Simulation summary

monoclinic CdMg3O8Zn4 in Pm, neutral magnesium vacancy (V_Mg) (site 3 of 3), 32-atom supercell, referenced to the pure elements | MACE-MPA-0 (machine-learned potential) | formation energy E_f 6.92 eV
Au2AgSn in Cmcm, (001) surface, 7.4 Å film | GGA-PBEsol (remark: doubtful) | electronic density of states near the Fermi level (within about 0.2 eV) 0.400 states/eV per atom
monoclinic Ni2Pd in C2/c | GGA-PBEsol | average volume per atom 11.9 Å3/atom
hexagonal Mo3N4Ti in P-6m2 | DFT-LDA | electronic density of states near the Fermi level (within about 0.4 eV) 0.441 states/eV per atom
W, (111) film, about 7 Å thick, with Fe for the outermost W | GGA-PBE | mean nearest-neighbour distance 2.552 Å | thickness between the outermost atoms 5.720 Å | shortest interatomic distance between a substituted site and the remainder of the film 2.433 Å
(101)-oriented phi-AgIn2 surface, thickness t = 10.8 Å | GGA-PBEsol | electron work function 4.14 eV
cubic ordered SnAs0.75P0.25 in Pm-3m, sulfur substitutional on phosphorus (S_P), substitution level 1/4 | GGA-PBEsol (remark: doubtful: it includes the strain energy of another functional's geometry) | substitutional energy -0.91 eV
orthorhombic Ge5PbSi3Zr in Imm2 | r²SCAN | electronic density of states near the Fermi level (within about 0.4 eV) 0.209 states/eV per atom
rhombohedral C2SiTa in R3m | rev-vdW-DF2 | electronic density of states near the Fermi level (within about 0.2 eV) 0.388 states/eV per atom | mean magnitude of the group velocity on the Fermi surface 3.643 10⁵ m/s
monoclinic ordered NbAs0.5P0.5 in Pc | PET-OMat-S+D3(BJ) (machine-learned potential) | ΔHf -0.87 eV atom⁻¹
trigonal NbSe2Te2W in P3m1, indium substitutional on tungsten (In_W), substitution level 1/4 | rev-vdW-DF2 | lattice constant a 3.563 Å | length of lattice vector c 13.28 Å | mean dopant–neighbour distance over the 6 closest atoms 2.841 Å | relative variation of the volume per atom 3.133 %
(110)-oriented half-Heusler BiCuMg surface, thickness t = 4.5 Å | GGA-PBEsol | electron work function 3.68 eV
K3TeH in Pm-3m | GGA-PBEsol | computed electronic band gap 2.95 eV
Pt2GeSi in Pmma, (100) surface, 5.0 Å film | r²SCAN | electronic density of states near the Fermi level (within about 0.2 eV) 0.149 states/eV per atom
(010)-oriented orthorhombic AlAsGa2P2 surface in Imm2, thickness t = 3.9 Å | GGA-PBEsol | mean nearest-neighbour distance 2.309 Å | slab thickness d between the centres of the outermost atoms 4.279 Å | separation of the closest pair of atoms 2.277 Å
hexagonal potassium antimonide | PET-OMAD-S (machine-learned potential) | ΔHf -0.41 eV atom⁻¹; vs observed: formation enthalpy -45 kcal/mol (Na3Bi type, 298 K)
monoclinic ordered PtGe0.25Si0.75 in Pm, antimony substitutional on silicon (Sb_Si) (site 2 of 3), substitution level 1/12 | GGA-PBEsol | electronic density of states near the Fermi level (within about 0.4 eV) 0.270 states/eV per atom
trigonal AlAsGa3P3 in P3m1, neutral aluminum vacancy (V_Al), 32-atom supercell, referenced to the pure elements | DFT-LDA (remark: doubtful: it includes the strain energy of another functional's geometry) | formation energy E_f 4.73 eV
cubic Cs2TeCl6 (cesium tellurium chloride) in Fm-3m, (111) surface plane, thickness t = 17.4 Å | GGA-PBE | electron affinity 3.45 eV
trigonal CdMg2O6Zn3 in P31m | GGA-PBEsol | average volume per atom 12.4 Å3/atom
orthorhombic ordered Zr0.25Ti0.75Si2 in Amm2, germanium substitutional on silicon (Ge_Si) (next to 2 Si, 4 Ti and 2 Zr), substitution level 1/24 | r²SCAN | lattice constant a 7.179 Å | lattice parameter b 3.576 Å | length of lattice vector c 13.96 Å | mean dopant–neighbour distance over the 8 closest atoms 2.653 Å | relative variation of the volume per atom 0.501 %
monoclinic CGe3Si2 in Cm, neutral germanium antisite on the silicon site (Ge_Si) (next to 2 C), cell size N_atoms = 36 | GGA-PBEsol | electronic density of states near the Fermi level (within about 0.4 eV) 0.100 states/eV per atom
rhombohedral In2N4ScY in R3m, zirconium substitutional on yttrium (Zr_Y), substitution level 1/4 | SevenNet-0 (machine-learned potential) | substitutional energy 0.41 eV
HfTiN2 in C2/m | DFT-LDA | average volume per atom 10.2 Å3/atom
orthorhombic Co2FeP2W in Pmn2_1 | GGA-PBEsol | lattice constant a 3.609 Å | lattice parameter b 5.684 Å | length of lattice vector c 6.580 Å | density ρ 10.32 g/cm3 | mean nearest-neighbour distance 2.219 Å | separation of the closest pair of atoms 2.154 Å
C11b NbSi2 in I4/mmm, (001) surface, 16.3 Å film | GGA-PBEsol | electron work function 4.37 eV; vs observed: NbSi2 (P6222): work function 4.19 eV (298 K)
tetrataenite (FeNi), (110) surface plane, thickness t = 7.0 Å | PET-OMat-S (machine-learned potential) | surface energy γ 2.49 J/m^2
Al2InGa3P6 in Cm | PET-MAD-S 1.6 (machine-learned potential) | aggregate compressional wave velocity VP 6.032 km s⁻¹ | vt (polycrystal) 3.447 km s⁻¹ | θD from the mean sound velocity 410.9 K
InAs, (110) film, about 11 Å thick, with Sb for the outermost As | HSE | computed electronic band gap 1.03 eV
As2PN5 in Cm, Ge substituting for As (4-fold site), 25% Ge | mBJ | computed maximum gap around the Fermi energy 2.250 eV | computed ε(lowest unoccupied) − ε(highest occupied) 0.000 eV
KRbH2 in P4/mmm, Na substituting for K, 1 in 8 | PBE0@PBE | computed maximum gap around the Fermi energy 4.294 eV | computed ε(lowest unoccupied) − ε(highest occupied) 4.294 eV
rhombohedral ordered PdTe0.25Se1.75 in R3 | PET-OMAD-S (machine-learned potential) | ΔHf -0.29 eV atom⁻¹